DFT results

[TASK] W2VSe4Te2 (P3m1) (remark: doubtful: the gap is so narrow that the bands may be crossed or inverted): calculated band gap = 0.12 eV
[GGA-PBEsol] NbCo3NiAg (#160): lattice constant a = 4.672 Å, lattice constant c = 11.63 Å, density = 9.885 g/cm³, mean distance to the nearest neighbour = 2.473 Å
[r²SCAN] Mg4CdSe2Te3 (#160): formation energy = -1.07 eV per atom
[r²SCAN] NaMg2AlSeS3 (#8), -2% biaxial strain in the (010) plane: volume = 23.0 Å³ per atom
[G0W0+BSE] VS2H (#160), +2% uniaxial strain along [1-100]: binding energy of the lowest direct exciton = 0.188 eV, refractive index at 589 nm with excitons = 3.965
[PET-OMAD-S (machine-learned potential)] TiSiC2 (#160), R3m order with 12% unlike pairs: volume = 11.6 Å³ per atom
[GGA-PBEsol] HfSn3O8 (#65), -1.5% biaxial strain in the (100) plane (remark: without LO-TO splitting): highest zone-center phonon frequency = 789 cm⁻¹
[HSE12s] CoAl3 (#194): density of states within about 0.2 eV of the Fermi level = 0.142 states/eV per atom
[mBEEF] Li2CaAg2As2 (#166), -0.75% uniaxial strain along [0001]: volume = 18.6 Å³ per atom
[revTPSS] NiAs-type IrSn: calculated band gap = 0.00 eV
[r²SCAN] Fe3Ni5 (R-3m): volume = 11.0 Å³ per atom
[HSE06] LuGeSi (Cmcm): elastic Debye temperature = 335.0 K
[MS1] C6H6AlIO2 (#2): calculated smallest direct gap = 3.554 eV
[PET-OMat-S (machine-learned potential)] Sc6CoNi (#47): lowest optical phonon at the zone centre (negative if imaginary) = 89.51 cm⁻¹
[PBEsol+D3(BJ)] CH3I (#14): hole mass (harmonic mean over directions) = 1.504 m_e
[DSH] CsGdSe2 (#194), on the lattice of CsGdS2: calculated band gap = 2.59 eV
[r²SCAN] Y3In2N5 (#71): mean electron effective mass = 0.17 electron masses
[GLLB-SC] 3R-copper gallium oxide, +1.5% uniaxial strain along [11-20] (remark: doubtful): hole mass (harmonic mean over directions) = 2.303 m_e
[r2SCAN+D3(BJ)] C32H34N2O2S2 (#2), at 1.5 GPa (remark: doubtful): mean electron effective mass = 2.08 electron masses
[MACE-MPA-0 (machine-learned potential)] Li4AlGa3O8 (P1) (remark: without LO-TO splitting): highest zone-center phonon frequency = 732 cm⁻¹
[r²SCAN] Y2Sn (P4/nmm): bulk modulus = 60 GPa
[SevenNet-0 (machine-learned potential)] FeRh2Ge (Fm-3m): lowest optical phonon at the zone centre (negative if imaginary) = 49.00 cm⁻¹
[HSE06] Ti4IrNi3 (R-3m), +1.6% biaxial strain in the (0001) plane: calculated band gap = 0.00 eV
[r²SCAN] NiCdC6N6 (#225): volume = 21.9 Å³ per atom